DFT results

HfLi₈O₆ (space group R3̄), ε_[0001] = +1%, uniaxial | DFT-PBE | atomic volume: 9.0 Å^3/atom